Computed values

P21/c-phase ZrO2 with 3.12% of the cation sites taken by Y and 1.56% of the anion sites taken by H, 0 GPa, Zr31YO63H quasirandom supercell, single configuration / DFT-LDA / average clamped static dielectric constant: 19.1 / minimum principal static dielectric constant (clamped, constant strain): 15.8 / intermediate principal value of the clamped static dielectric tensor: 20.0 / largest principal static relative permittivity ε^S: 21.7
isolated Ag_ad on Ru(0001) (biaxial tension, ε = 3%) / r2SCAN+rVV10 (remark: this method missed its lab check on metal adatoms) / atomic adsorption energy with respect to the isolated atom (negative means binding): -3.028 eV
hydroxyl-covered hexagonal La2O3(0001) bearing 10.0 OH groups per square nanometer, adsorbed product of the step O-H* + O-AlMeCl* → (O)2AlCl* + CH4 (earlier: AlMe2Cl monomer binds at O-H and loses Me as CH4), surface coverage 0.83 nm⁻² / r2SCAN on r2SCAN+rVV10 geometries (remark: one of several forms of this termination; the surface is metastable, as it has a lower form; the product may have lower forms) / change in vacuum level on adsorption (after minus before): 1.13 eV
wurtzite-type Al0.75Sc0.25N with zinc substituted on 8.33% and titanium on 8.33% of the cation sites, 0 GPa, one Al28Sc12Ti4Zn4N48 quasirandom supercell, lowest of the unconstrained ferroelectric switching paths found, 48 formula units / DFT (r2SCAN) (remark: not checked against measurements) / transition-state energy for polarization switching, relative to the initial polar state: 64.2 meV per formula unit
amorphous In-Ga oxide (In:Ga = 1:5), O atom (neighbours Ga at 1.88 Å (which has 4 O), Ga at 1.88 Å (4 O), Ga at 1.94 Å (4 O); 2.22 Å from the defect) at an O vacancy (charge +2; the missing O was bonded to 2 In and 2 Ga; nearest metals Ga at 1.7 Å, Ga at 2.2 Å, In at 2.5 Å, In at 2.9 Å and Ga at 3.1 Å) / DFT (r2SCAN) (remark: not checked against measurements; a learned potential made the glass; includes a lasting rearrangement of the glass; without the cell's charged background, about 0.2 eV higher per unit of positive charge; with the core hole its sign may differ) / initial-state O 1s core-level shift (CLS) from the mean O binding energy in the defect-free film: 1.00 eV / initial-state O 1s core-level shift (CLS) from the same atom's binding energy in the pristine structure: 0.94 eV
gaseous W(CF3)Cl5, name: pentachloro(trifluoromethyl)tungsten / binary-encounter-Bethe (BEB) theory on G0W0 levels//ωB97X-D3(BJ) (remark: not checked against measurements) / electron-impact TICS at 12 eV: 0.261 Å² / electron-impact TICS at 15 eV: 2.67 Å² / electron-impact TICS at 20 eV: 8.30 Å² / electron-impact TICS at 30 eV: 16.6 Å² / electron-impact TICS at 50 eV: 23.8 Å² / electron-impact TICS at 70 eV: 25.7 Å²
non-crystalline Ga-Zn oxide of metal composition Ga:Zn = 2:1, O atom (of a hydroxyl; neighbours Ga at 1.85 Å (which has 4 O), Ga at 2.09 Å (5 O); H at 0.987 Å; 0.99 Å from the defect) at interstitial H (charge +1; as a hydroxyl; nearest metals Ga at 2.3 Å, Ga at 2.4 Å, Ga at 2.6 Å, Zn at 2.6 Å and Zn at 3.0 Å) / LAK on r2SCAN geometries (remark: such values missed their lab check; a learned potential made the glass) / C_Q (e²qQ/h) of ¹⁷O: 6.04 MHz / EFG asymmetry parameter η: 0.42
corundum (aluminium oxide), hydrogen in an interstitial position neighboring a zinc atom occupying an aluminum lattice site, spin-1/2 center with charge +1 and roughly C1 symmetry / r2SCAN on HSE06 geometries / spin population summed over all Al atoms: -0.02 electrons / spin population summed over all H atoms: 0.00 electrons / spin population summed over all O atoms: 1.00 electrons / spin population summed over all Zn atoms: 0.02 electrons